Calculated properties

dhcp Ag, (0001) face, 11.7 Å film / PBE+D4 (remark: doubtful: it includes the strain energy of another functional's geometry) / surface energy σ: 1.3 J/m2 [experimental value: Ag (Fm-3m): mean surface energy = 1.14 J/m² (crystal-vapour)]
rock-salt ScN, (110) face, 14.2 Å film / PET-MAD-S 1.6 (machine-learned potential) / surface energy σ: 3.0 J/m2
TiSi₃C₄ (P3m1, #156), (11-20) face, 4.7 Å film / r2SCAN meta-GGA / surface energy σ: 2.6 J/m2
Ga₂InN₃ (Cmc2₁, #36), (100) face, 14.9 Å film / DFT (PBEsol) / surface energy σ: 1.7 J/m2
Cu₂CoTi (Pmmm, #47), (110) face, 8.7 Å film / MACE-MPA-0 (machine-learned potential) / surface energy σ: 1.4 J/m2
low cristobalite (SiO₂), (100) face, 12.6 Å film / BKS (force field) / surface energy σ: 2.8 J/m2 [experimental value: SiO2 (phase not stated): mean surface energy = 0.287 J/m² (surface free energy in vacuo)]
NiRuGeSi (Pmn2₁, #31), (010) face, 11.0 Å film / SevenNet-l3i5 (machine-learned potential) / surface energy σ: 1.7 J/m2
ZnMgO₂ (Cm, #8), (010) face, 4.9 Å film / r2SCAN meta-GGA / surface energy σ: 1.4 J/m2
ScInO3 (R-3), (11-20) surface, 10.7 Å film / MACE-MPA-0 (machine-learned potential) / surface energy σ: 1.3 J/m2
Ga₂NP (P3m1, #156), (11-20) face, 5.3 Å film / PBE+D3(BJ) (remark: doubtful: it includes the strain energy of another functional's geometry) / surface energy σ: 1.0 J/m2
Al₃CoRhRu (Amm2, #38), (010) face, 10.3 Å film / DFT (PBEsol) / surface energy σ: 2.5 J/m2
Mg₂CaLi (P4/mmm, #123), (110) face, 7.7 Å film / DFT (PBE) / surface energy σ: 0.6 J/m2